First-principles data

[harmonic transition-state theory on r2SCAN+rVV10//rev-vdW-DF2] reaction NH* + O* → OH* + N* on Si/Ti-terminated C54-TiSi2(131) (axes a < b < c) (remark: the same calculation in rev-vdW-DF2 missed its lab check on barriers): lg(kf/s⁻¹) at 200 °C, site-normalised, unit coverages = -8.3, lg(kf/s⁻¹) at 300 °C, site-normalised, unit coverages = -4.5, lg(kf/s⁻¹) at 400 °C, site-normalised, unit coverages = -1.9, base-10 logarithm of the per-site reverse rate constant in s⁻¹ at 300 °C and unit coverages = 2.6
[HSE06 on r2SCAN geometries] an extra Pt atom in hydrogenated amorphous silicon carbonitride (SiCN:H) with 39% H, mean over cells' lowest sites (remark: not checked against measurements; the glass is a bond-switching model; charge or spin leaves the guest in some cells; inside a band): triple donor level (+3/+2) above Ev = -0.89 eV
[HSE06] GeO2 on Ge(001), O atom (bonded to 1 H at 1.00 Å and 2 Ge at 1.85 to 1.93 Å; bonded to the added H; 1.7 Å into the amorphous GeO2 from the interface) at interstitial H (charge +1; 1.7 Å into the amorphous GeO2 from the interface) in a stack (remark: one small model of the interface): net charge on O from ground-state IAO population analysis = -0.72 e
[ωB97M-V/SMD//B3LYP-D4] reaction of the HF2⁻ anion with Sc(OH)2(H2O)–NHSc(OH)2(H2O) (model compound for ScN) that cleaves the Sc–N linkage in water, 3 further explicit waters, etchant at 1 mol/L, a path on which the metal first binds the new group (remark: this method missed its lab check; includes the metal's uptake of water; the metal may hold too few waters; forms with a further bridge, which can be much lower, were left out): Gibbs free energy of the product complex relative to the separated reactants at 25 °C = -203.3 kJ mol⁻¹
[rev-vdW-DF2] reaction RuO(dmbd)* → Ru(dmbd)* + O* on Ru(10-11), dmbd: 2,3-dimethylbutadiene: abs(ν_imag) at the TS, rigid slab = 104 1/cm, net QTAIM charge on the adsorbate in the transition state = -0.94 e, zero-point energy correction to the forward activation energy = -0.02 eV
[rev-vdW-DF2] RuO4 adsorbed on Ru/Si-terminated CsCl-type RuSi(110) precovered with 16.5 Ru per nm², 0.97 nm² cell (remark: this method missed its lab check on clean surfaces; the surface itself rearranges; it may split as it lands): adsorption energy (negative values indicate binding) = -6.89 eV, ΔΔE_ads vs. clean surface (positive = weaker binding) = -2.14 eV
[HSE06 ΔSCF on r2SCAN geometries] w-AlN, Al-site Sc neighboring Al-site Ge, charge +1, atom: Ge with 4 N at 1.85 to 1.89 Å, part of the defect (remark: such values missed their lab check): Ge 2p BE shift referenced to the germanium-on-aluminum defect with charge +1 = -0.06 eV
[PBEsol] interstitial B at the coincidence interface of B20 CoSi(001) with N-terminated TiN(111), one solute atom per 1.15 nm², matched at 6:15 surface cells, rotated by 0°, TiN strained by 1.5% and -2.4% (remark: not checked against measurements; an idealized interface, with no sites tried inside the TiN; the interface was relaxed in a higher electronic state): ground-state-site segregation energy from an interstitial site in bulk CoSi (negative if energetically favourable) = -3.27 eV
[HSE06+D3(BJ)//r2SCAN+rVV10] Zn6 on S-deficient monolayer MoS2 (freestanding, one S vacancy per 16 top S sites), lowest form found, unreacted with the surface (remark: the same calculation in r2SCAN+rVV10 missed its lab check; a larger cell may hold a lower, longer shape): cohesive energy per atom of the adsorbed cluster, including its bonding to the surface, vs. free atoms (positive = bound) = 0.99 eV
[DD-r2SCAN + one-dimensional multiphonon theory with HSE06 coupling] quartz (SiO2) (P3221), Si-site P neighboring Si-site P, net spin 0 μB at charge +2 and 1 μB at charge +1 (remark: one charge is never the lowest (negative U); the pair isn't bound at some charges; one vibration describes it poorly; from an extrapolated curve; near or past the s-wave limit, so it only shows fast capture; such values missed their lab check badly, and real capture can be far faster): direct multiphonon-emission cross section for conduction-band electron capture at 300 K, q = +2 = 5.9e-12 cm²
[optB88-vdW on rev-vdW-DF2 geometries] bare Co(0001), ordered monolayer of the carboxylic acid C11H5F17O2 (R-COOH → RCOO* + ½ H2, R = 1H,1H,2H,2H-perfluorodecyl), 2.72 molecules per nm², 1 per cell (remark: not checked against measurements): average reaction energy per adsorbate (uncoated surface and gas as reference, negative = favourable) = -2.06 eV
[HSE06] 4H-SiC, C-site Cl neighboring C-site B, in its lowest form at each charge (remark: not checked against measurements): ΔEf (q = +2, EF = E_VBM) at a hydrostatic volume change ΔV/V0 = -1.5% = 327 meV, ΔEf (q = +2, EF = E_VBM) at a hydrostatic volume change ΔV/V0 = +1.5% = -324 meV, change in defect formation energy at -2% biaxial strain in the (001) plane for charge state +2, with the Fermi level at the VBM = 981 meV, change in defect formation energy at +2% biaxial strain in the (001) plane for charge state +2, with the Fermi level at the VBM = -638 meV, formation energy at -1% strain under [100] uniaxial stress relative to the unstrained crystal, charge state +2, energetically most favourable orientation, Fermi level at the valence band maximum = 293 meV, formation energy at +1% strain under [100] uniaxial stress relative to the unstrained crystal, charge state +2, energetically most favourable orientation, Fermi level at the valence band maximum = -94 meV